gallium vanadate (C2/m), (100) surface, O-terminated, with V beneath, from the bulk band edges by HSE06 hybrid DFT -> electron affinity 6.35 eV